DFT results

The reaction N-H* + Mo(NtBu)2(NMe2)2 → N-Mo(NtBu)2(NMe2)* + HNMe2 (Mo(NtBu)2(NMe2)2 = bis(tert-butylimido)bis(dimethylamido)molybdenum) at a full inhibitor layer of acetic acid (bound by AcOH + NH2* → C2H3O2* + NH3; 4.3 per nm²) on amorphous Si3N4 with 4.3 NH2 and 4.3 NH per 100 Å² of surface (1.16 nm² periodic slab, gas held at 10 Pa) was studied in transition-state theory on r2SCAN+rVV10 (remark: not checked against measurements; an unconfirmed saddle; crowded by its periodic images; its edge-sharing tetrahedra may be unusually reactive; one patch of a glass that a learned potential made; the slab has a lower form; with estimated vibrations), where its activation energy of the reaction from the adsorbed state, from the local Arrhenius slope at 250 °C equals 2.10 eV, its log10(A / s⁻¹) for the reaction from the adsorbed state at 250 °C equals 10.7 and its log10 of the surface reaction rate constant relative to the adsorbed state, k in s⁻¹, T = 250 °C equals -9.6.

The reaction O-H* + CoCp(CO)2 → O-Co(CO)2* + CpH (CoCp(CO)2 = dicarbonyl(cyclopentadienyl)cobalt) on methylated amorphous SiO2 (a model of SiOCH), with 2.8 Si-CH3 and 1.4 OH per nm² (1.45 nm² cell, gas at 10 Pa) was studied in transition-state theory on r2SCAN+rVV10 (remark: this method missed its lab check on sticking probabilities; one patch of a glass that a learned potential made; the slab may have a lower form), where its activation energy of the reaction from the adsorbed state, from the local Arrhenius slope at 250 °C equals 1.73 eV, its log10(A / s⁻¹) for the reaction from the adsorbed state at 250 °C equals 12.6, its log10 of the surface reaction rate constant relative to the adsorbed state, k in s⁻¹, T = 250 °C equals -4.0, its log10 of the backward rate constant (s⁻¹) at 250 °C equals 10.6 and its log10 of the reaction probability at 250 °C equals -15.9.